r2SCAN+D3(BJ) run on orthorhombic Sc₄Bi₃S [Cmmm, No. 65] finished: computed band gap = 0.00 eV
mTASK run on trigonal MgMnCl₆ [P312, No. 149] finished: computed band gap = 0.90 eV